{"compound": "CaIrGaSn", "space_group": "Cmc21", "method": "GGA-PBEsol", "Debye temperature from elastic wave velocities [K]": 259.5}
{"compound": "Mg2Zn3Al2", "system": "(010) film, about 10 Å thick (on the ordered crystal's own axes), with Ag for the outermost Mg", "method": "GGA-PBEsol", "mean nearest-neighbour distance [Å]": 2.745, "thickness d from the bottommost to the topmost atom [Å]": 8.308, "first-neighbor distance from a substitutional site to the film's host atoms [Å]": 2.690}
{"compound": "CoNiCu2", "space_group": "R3m", "method": "GGA-PBEsol", "min. optical phonon freq. at Γ (imag. as negative) [cm^-1]": 94.92}
{"compound": "Ta5VMo4(110) slab", "space_group": "P4/mmm", "system": "film thickness 9.0 Å", "method": "r²SCAN", "workfunction [eV]": 4.70}